Calculated properties

Task: estimate the HSE06 result for a native nitrogen interstitial (N_i) in beta-silicon nitride (No. 176) (charge -2, spin 1/2, about C1 symmetry, nucleus: N with 3 Si at 1.70 to 1.83 Å, 2.3 Å from the atom with the most spin) (remark: this charge is never the stable one).
Answer: ¹⁴N Fermi contact hyperfine constant 6.45 MHz, dipolar hyperfine coupling T of ¹⁴N (A∥ = A_iso + 2T) 5.07 MHz, ¹⁴N quadrupole coupling constant e²qQ/h -2.10 MHz, η 0.23, spin density integrated over the atom's Voronoi cell 0.088 electrons and integrated s spin density inside the atomic PAW sphere 0.003 electrons